DFT results

Calculations on TiIn2Ge (space group P2_1/c) with r²SCAN yield a mean atomic volume of 22 Å³ per atom.
With HSE06, we obtain for MgNiGeO4 (space group Imma) a mean atomic volume of 10 Å³ per atom.
With r²SCAN, we obtain for YCo (space group I4_1/amd) a mean atomic volume of 21 Å³ per atom.
Calculations on CuPO3 (space group Pma2) with r²SCAN yield a mean atomic volume of 15 Å³ per atom.